- RbLiTeO₄ [I-4]: GGA-PBEsol lowest optical phonon at the zone centre (negative if imaginary) 85.92 cm⁻¹, mean electronic relative permittivity 2.675, long-wavelength refractive index (mean over directions) 1.635, birefringence (extraordinary less ordinary index) 0.025
- ScGaAl₂N₄ [P-42m]: GGA-PBEsol lowest optical phonon at the zone centre (negative if imaginary) 206.5 cm⁻¹, mean electronic relative permittivity 5.708, long-wavelength refractive index (mean over directions) 2.389, birefringence (extraordinary less ordinary index) 0.015
- ZrHf₂S₃Se₃ [P3m1]: rVV10 lowest optical phonon at the zone centre (negative if imaginary) 19.29 cm⁻¹
- Cd₂Hg₂ZnS₅ [I-4m2], (001) biaxial strain, ε = -0.5%: PET-OMat-S (machine-learned potential) lowest optical phonon at the zone centre (negative if imaginary) 26.90 cm⁻¹
- KTaO3 [Pm-3m], +2.4% shear strain between [110] and [001]: GGA-PBEsol lowest optical phonon at the zone centre (negative if imaginary) 27.31 cm⁻¹
- BiSeI [C2/m], on the lattice of BiSI: r²SCAN+D3(BJ) lowest optical phonon at the zone centre (negative if imaginary) 40.79 cm⁻¹
- SrAuCuGe2 [I-4m2]: r²SCAN lowest optical phonon at the zone centre (negative if imaginary) 24.62 cm⁻¹
- ZrMoN₂ [P312]: PET-OMat-S (machine-learned potential) lowest optical phonon at the zone centre (negative if imaginary) 77.30 cm⁻¹
- CuIn [P6₃/mmc], -3% uniaxial deformation along [1-100]: r²SCAN lowest optical phonon at the zone centre (negative if imaginary) 106.8 cm⁻¹
- SrCuSn [P6₃/mmc]: PET-MAD-S 1.6 (machine-learned potential) lowest optical phonon at the zone centre (negative if imaginary) 56.41 cm⁻¹
- RbTaF₃ [Pm-3m], (001) biaxial strain, ε = -2.25%: GGA-PBEsol lowest optical phonon at the zone centre (negative if imaginary) 72.45 cm⁻¹
- MgPb₂Se₃ [P-3m1], (0001) biaxial strain, ε = +1.2%: GGA-PBEsol lowest optical phonon at the zone centre (negative if imaginary) 50.26 cm⁻¹, mean lattice thermal conductivity at 300 K 1.075 W/(m K), lattice thermal conductivity across the c axis at 300 K 0.995 W/(m K), lattice thermal conductivity along the c axis at 300 K 1.236 W/(m K), mean lattice thermal conductivity at 300 K with a single isotope of each element 1.078 W/(m K)
- AgIn₂GaF₆ [P-3m1]: GGA-PBEsol lowest optical phonon at the zone centre (negative if imaginary) 24.44 cm⁻¹, mean electronic relative permittivity 3.322, long-wavelength refractive index (mean over directions) 1.823, birefringence (extraordinary less ordinary index) -0.107
- Ni₆AlAs [P4/mmm]: PET-OMat-S (machine-learned potential) lowest optical phonon at the zone centre (negative if imaginary) 131.1 cm⁻¹
- GaAl₃BAs₅ [R3m], (0001) biaxial strain, ε = +0.75%: GGA-PBEsol lowest optical phonon at the zone centre (negative if imaginary) 46.43 cm⁻¹
- Ir₂CuZn₅ [I4/mmm]: GGA-PBEsol lowest optical phonon at the zone centre (negative if imaginary) 43.22 cm⁻¹, resistivity from phonons at 300 K (in the basal plane) 17.64 μΩ cm, resistivity from phonons at 300 K (along c) 12.00 μΩ cm, electron-phonon coupling constant λ 0.373, electrons' mean free path at 300 K 8.089 nm